DFT results

DFT-PBE run on SiGe (Pmna) finished: bulk modulus = 75 GPa
DFT-r2SCAN run on Ni3GeSi2 (#6), +2% uniaxial strain along [001] finished: longest distance from Ni to its first shell of neighbours = 2.758 Å, mean transverse strain = -0.904 %
GFN1-xTB (tight binding) run on ordered Ge0.5Si2Sn0.5C2 (#156), +1% biaxial strain in the (10-10) plane finished: volume = 14 Å³/atom
PBE0 run on ordered Sn0.75Ge0.25Te (#160), +1.2% biaxial strain in the (10-10) plane finished: calculated band gap = 0.9 eV
DFT-PBEsol run on Sc2InGaO6 (P-3m1) finished: lowest optical phonon at the zone centre (negative if imaginary) = 68.91 cm⁻¹, mean electronic relative permittivity = 4.783
DFT (LDA) run on Hf2TaTiO8 (Pmm2) (remark: doubtful) finished: density of states within about 0.4 eV of the Fermi level = 0.286 states/eV per atom, spin polarisation near the Fermi level = 61.40 %
DFT-PBE run on CoCuInAl (#99) finished: density of states within about 0.2 eV of the Fermi level = 0.331 states/eV per atom, mean Fermi velocity = 6.220 10⁵ m/s, spin polarisation near the Fermi level = -0.73 %, largest spin moment on one atom = 0.626 μB
DFT-PBEsol run on TaNbMoSi6 (#17), P2221 order with 0% unlike pairs finished: density of states within about 0.4 eV of the Fermi level = 0.294 states/eV per atom, energy relative to the P2 order = -6.058 meV/atom
SevenNet-0 (machine-learned potential) run on ordered Hf0.5Zr0.5O2 (#65) finished: energy relative to the Pban structure = -15.35 meV/atom
DFT-PBE run on Sn3ZrV2C5 (#194) finished: largest spin moment on one atom = 0.440 μB
PET-OMAD-S (machine-learned potential) run on Hg11Ga4P4Cl16 (#12), +2% uniaxial strain along [001], other dimensions held finished: energy relative to the unstrained cell = 1.838 meV/atom, uniaxial stress, positive in tension = 0.931 GPa
CHGNet 0.3.0 (machine-learned potential) run on hexagonal diamond silicon, +2.4% uniaxial strain along [1-100], other dimensions held finished: lowest optical phonon at the zone centre (negative if imaginary) = 135.2 cm⁻¹